Computed values

Compound  System  Method  Remark  Energy relative to the polar form [meV per 4-atom cell]
an SnS-type monolayer of GeS  at +4% strain along the zigzag axis with the other axis held, in a form that is relaxed from a start with the two planes slid opposite ways, and the metals close together between the chalcogens, on the polar form's lattice  r2SCAN  not checked against measurements  15.76